Q: What does DFT (r2SCAN) give for the recoil ejection of Al(OH) from the surface of hydroxylated α-Al2O3(0001), with 5.1 terminal OH and 5.1 bridging OH per nm² (kick along the outward normal to the group Al(OH) as a whole, which has 3 Al-O bonds to the surface and whose Al lies 2.31 Å below the highest atom, 1.37 nm² cell at 0 K)?
A: The mean length of its Al-O bonds to the surface (before the kick) is 1.78 Å, the Al-O bond length within the group (before the kick) is 1.70 Å, the O-H bond length within the group (before the kick) is 0.96 Å, the total Bader charge of the group (before the kick) is 1.66 e, the Bader charge of the kicked Al (before the kick) is 2.47 e and the mean Bader charge of the O bonded to it (before the kick) is -1.62 e.